r²SCAN+rVV10 gives the etch step (*O)2Si(OH)2 + H2O(g) → (*O)Si(OH)3 + *OH (H2O breaking the Si-O back bond, with a neighbouring group of the surface as the proton's relay) on α-quartz SiO2(0001) with 9.7 geminal silanols per nm² (1.44 nm² cell) (remark: this method missed its lab check on barriers; a higher saddle may lie on the way) an E_a (from the adsorbed state) of 1.93 eV, a TS energy relative to isolated reactants of 1.38 eV and a backward barrier of 0.57 eV.
r²SCAN+rVV10 gives polar orthorhombic (Pca21) ZrO2 with Si on 6.25% of the cation sites ((111) film at -1% biaxial strain, one quasi-random Zr30Si2O64 cell, lowest unconstrained path found for polarization reversal in 32 formula units) a saddle-point volume per cation site of 33.58 Å3 and a calculated E_gap (at the transition state) of 4.41 eV.
r2SCAN predicts that oxygen vacancy near the a-Al2O3/a-In3GaZn2O8 interface (d = 1.4 Å from interface 2 into a-In3GaZn2O8, first shell 1 Ga / 2 In / 1 Zn) (remark: one site in one model; one charge is only metastable; the glass itself may hold the carrier; not converged with the cell's size; a lower structure may be missing; the same calculation in HSE06 missed its lab check) has a thermodynamic charge-state transition energy (+2/+1) measured from the valence band top of amorphous In3GaZn2O8 of 1.54 eV and a thermodynamic charge-state transition energy (+2/0) measured from the valence band top of amorphous In3GaZn2O8 of 1.30 eV.
ωB97X-D3(BJ) predicts that the product complex for the gas-phase silylation reaction Pt(CH2CHCH2)2 + SiH4 → Pt(CH2CHCH2)(SiH3) + CH3CHCH2 (2S+1 = 1) has a H–C separation for the bond created by the reaction of 1.10 Å and a H-C MBO (bond formed on reaction) of 0.96.
HSE06+D3(BJ) predicts that a Se vacancy with added N near the interface of amorphous HfO2 on monolayer WSe2 (1.6 Å into the monolayer WSe2 from interface 1) (remark: one site in one model; not checked against measurements) has an energy released on binding a free N atom, with the defect in charge state 0 both before and after of 6.59 eV, an energy released on binding a free N atom, with the defect in charge state -1 both before and after of 7.41 eV, a binding energy (positive if bound) relative to a free N atom (Fermi level at the VBM of monolayer WSe2) of 6.59 eV, a binding energy (positive if bound) relative to a free N atom (Fermi level at mid-gap of monolayer WSe2) of 7.16 eV and a binding energy (positive if bound) relative to a free N atom (Fermi level at the CBM of monolayer WSe2) of 7.32 eV.
rev-vdW-DF2 gives the reaction acac* → CH3C(CH)O* + CH3CO* on Al/Co-terminated CoAl(110) (acac: acetylacetonate) (remark: not checked against measurements) a ΔE of reaction with adsorbates at infinite separation of -0.08 eV.
PBE0-D3(BJ) predicts that the gas-phase reaction Ru(EtCp)Me(CO)2 → Ru(EtCp)Me(CO) + CO (remark: this method missed its lab check) has a ΔH_diss(298 K) of the bond of 220.4 kJ/mol and a reaction entropy at 298 K and 1 bar of 166 J/(mol K).
HSE06 on r²SCAN geometries predicts that an O atom (neighbours Zn at 1.88 Å (which has 4 O), In at 2.07 Å (4 O), In at 2.18 Å (5 O); 3.01 Å from the defect) at an O vacancy holding one H (charge 0; as H on metal; the missing O was bonded to 4 In; nearest metals In at 2.1 Å, In at 2.2 Å, In at 2.6 Å, In at 2.7 Å and Ga at 3.6 Å) in low-density amorphous InGaZnO4 (5.53 g/cm³) (remark: not checked against measurements; a learned potential made the glass; this form is never the stable one in HSE06) has a Fermi contact coupling A_iso of ¹⁷O of -26.7 MHz, a principal ¹⁷O hyperfine coupling constant of smallest magnitude of -16.0 MHz, a principal ¹⁷O hyperfine coupling constant of intermediate magnitude of -16.4 MHz and a principal value of A(¹⁷O) with the largest magnitude of -47.8 MHz.
r²SCAN+rVV10//rev-vdW-DF2 predicts that breakdown of CH2NH already adsorbed on cobalt (0001) into CH2* and NH* (remark: the same calculation in rev-vdW-DF2 missed its lab check) has a forward barrier E_a,fwd, referenced to the adsorbed reactant of 0.88 eV and an apparent activation energy relative to the gas-phase reactant of -0.83 eV.
r²SCAN+rVV10 gives pseudomorphic Ti on Ir(111) a biaxial coherency strain relative to the film's own unstrained hexagonal close-packed (0001) plane (positive in tension) of -7.4 %.
RPBE on rescaled PBEsol geometries gives a Rh(331) slab (space group Fm-3m) (non-reconstructed, misoriented from the (111) plane) (remark: not checked against measurements) a surface energy σ of 2.10 J m⁻².
optB88-vdW//rev-vdW-DF2 predicts that Al(CH3)2Cl adsorbed on the Al-terminated Al3Ti(110) surface (remark: the same calculation in rev-vdW-DF2 missed its lab check on binding energies; an adsorbate has partly split; some starts fell apart, so it may be short-lived) has a ΔG of adsorption at 200 °C and a pressure of 10 Pa, harmonic adsorbate model of 0.27 eV, a ΔG of adsorption at 300 °C and a pressure of 10 Pa, harmonic adsorbate model of 0.53 eV and a ΔG of adsorption at 400 °C and a pressure of 10 Pa, harmonic adsorbate model of 0.78 eV.
HSE06 predicts that a Mo_i center in 4H-SiC (charge-state-specific ground-state geometry) (remark: the spin is unsure; not checked against measurements) has an ε(+2/+1) − E_VBM at ΔV/V = -1.5% (hydrostatic) of 0.837 eV, an ε(+2/+1) − E_VBM at ΔV/V = +1.5% (hydrostatic) of 0.833 eV, a Fermi level above E_V at which the stable charge state changes between +2 and +1, with -2% biaxial strain in the (001) plane of 0.762 eV, a Fermi level above E_V at which the stable charge state changes between +2 and +1, with +2% biaxial strain in the (001) plane of 0.726 eV, a Fermi level above E_V at which the stable charge state changes between +2 and +1, for the lowest-energy defect orientation at -1% strain under uniaxial stress along [100] of 0.791 eV and a Fermi level above E_V at which the stable charge state changes between +2 and +1, for the lowest-energy defect orientation at +1% strain under uniaxial stress along [100] of 0.825 eV.
PBEsol gives magnesium and tantalum co-doped AlN, hexagonal BN-like polymorph with planarity enforced, 25% and 12.5% of cation sites respectively (in-plane lattice fixed to that of wurtzite (0001) at -1% biaxial strain, one Al30Mg12Ta6N48 special quasirandom structure) (remark: not checked against measurements) an energy above the wurtzite film of 264.3 meV per formula unit.
PBE0-D3(BJ)//ωB97X-D3(BJ) gives the gas-phase abstraction Ru(cymene)(tmm) + OH → Ru(cyclo[C(CH(CH3)2)CHCHC(CH2)CHCH])(tmm) + H2O (cymene: p-cymene, tmm: trimethylenemethane) (remark: the same calculation in ωB97M-V missed its lab check on transition metals' reaction enthalpies) a heat of reaction ΔH at 298 K of -111.7 kJ/mol.
r²SCAN ΔSCF gives the Si_Hf–Si_Hf pair in ordered Hf0.5Zr0.5O2 (space group Pc) (polar orthorhombic phase, Hf and Zr in alternate (001) planes, charge 0, atom: O with 1 Si at 1.71 Å and 2 Zr at 2.07 to 2.23 Å, 1.7 Å from the defect) (remark: such values missed their lab check) an O 1s binding energy shift with respect to the corresponding site in the pristine bulk of -0.36 eV, a ΔE_B(O 1s) relative to the perfect-crystal O site average of -0.13 eV, an O 1s BE shift due to initial-state effects, relative to the same lattice site in the pristine bulk of -0.59 eV and a final-state relaxation contribution to the O 1s BE shift from the perfect-lattice value at the same site of 0.23 eV.
RPBE//r²SCAN+rVV10 predicts that the reaction BH2* → BH* + H* (decomposition of an adsorbed fragment; the group's H moves to a surface Si atom that is three or more bonds from its site, and its B atom bonds to a surface Ge atom that is bonded to its site) at the two atoms of one dimer (Ge-BH2 and Ge-H) on Si(001) 2×1 surface without co-adsorbates (periodic surface cell, 2.36 nm²) (remark: r2SCAN+rVV10 missed its lab check on barriers; a state with two lone dangling bonds may have a lower, spin-polarized form; the surface rearranged as it relaxed) has an activation barrier of 1.55 eV and a reverse activation barrier E_a(rev) of 1.07 eV.
transition-state theory on optB88-vdW//r²SCAN+rVV10 (no better than guessing on published processes) predicts that the initial uptake of bis(ethylcyclopentadienyl)ruthenium with no inhibitor on bare Ru(0001) versus amorphous InGaZnO4 with 6.9 OH per nm² (precursor at 10 Pa) (remark: r2SCAN+rVV10 missed its lab check on sticking probabilities; first steps on ideal surfaces, not a film's selectivity; one patch of a glass that a learned potential made; the limits are for a further step that takes 1 s or no time; the slab has a lower form; this approach missed its lab check on selectivity; uptake on Ru(0001) may be too high) has a lower bound on log10 of the ratio of uptake rates, Ru(0001) to InGaZnO4, at 150 °C of 0.0 and an orders of magnitude by which uptake on Ru(0001) is faster than on InGaZnO4 at 150 °C, upper limit of 15.8.
LAK on r²SCAN geometries predicts that a Ga atom (bonded to 4 O; 3.74 Å from the defect) at interstitial H (charge +1; as a hydroxyl; nearest metals In at 2.5 Å, In at 2.7 Å, Ga at 3.0 Å, In at 3.2 Å and In at 3.3 Å) in amorphous oxide with a metal composition of In:Ga:Zn = 1:4:1 (remark: such values missed their lab check; a learned potential made the glass) has a ⁷¹Ga NMR quadrupolar coupling parameter C_Q of 24.7 MHz.
r²SCAN + SOC + Boltzmann transport with a constant mean free path gives Au2Ga (space group Cmc21) (crystal structure from r2SCAN, cell edges a, c, b in order of increasing length) (remark: the same calculation in r2SCAN missed its lab check) a 1/(e·abs(mean R_H)) at 295 K of 2.36 ×10²² cm⁻³ and a Hall mobility per nanometre of carrier mean free path (T = 295 K) of 1.02 cm²/Vs.
r²SCAN ΔSCF on HSE06 geometries predicts that an N atom (bonded to 1 H at 1.04 Å, 2 Si at 1.78 to 1.89 Å and 1 Ga at 2.17 Å; 1.5 Å into the amorphous Si3N4 from the interface at the metal face (0001) of Al0.25Ga0.75N) in a stack of Si3N4 on polar Al0.25Ga0.75N surfaces (remark: atoms' shifts narrowly missed their lab check; one small model of the interface; includes this model's interface dipole) has a N 1s CLS vs. mean BE inside Al0.25Ga0.75N of 1.38 eV.
PBEsol (partly with r²SCAN force constants) + T-matrix and Boltzmann transport predicts that a Ba_Ga center in GaN (q = -1, defect density 1×10²⁰ cm⁻³, RTA at 300 K, without phonon-carrier scattering) (remark: the same calculation in r2SCAN missed its lab check on dopants that give free carriers; the defect's scattering is probably a little low; from a small supercell, whose images affect the defect strongly) has a phonon frequency at 50% cumulative lattice thermal conductivity of 3.3 THz and a phonon mean-free-path threshold below which 50% of heat conduction occurs of 120 nm.
r²SCAN with HSE06 band edges + a polaron self-interaction correction predicts that a Cd_Si center in alpha-Si3N4 (at the 6c position, 4 × N at ⟨d⟩ = 1.73 Å, under the growth limit most favourable to the dopant (Δμ_Cd = 0 eV, Δμ_Si = -1.6 eV, zero = pure element)) (remark: not converged with the cell's size; not checked against measurements) has a defect formation energy ΔH_D,q (q = -1, E_F = E_V) of 8.42 eV.
r²SCAN+rVV10 predicts that the reaction O-H* + Mo(cht)(CO)3 → O-Mo(CO)3(cht·H)* (Mo(cht)(CO)3 = tricarbonyl(cycloheptatriene)molybdenum) on amorphous Al2O3 with 7.2 OH per nm² (1.11 nm² cell) (remark: this method missed its lab check on barriers; a lower path may exist; one patch of a glass that a learned potential made; the slab has a lower form) has an activation barrier relative to the adsorbed state of 1.40 eV and an E_TS relative to the separated reactants of 0.23 eV.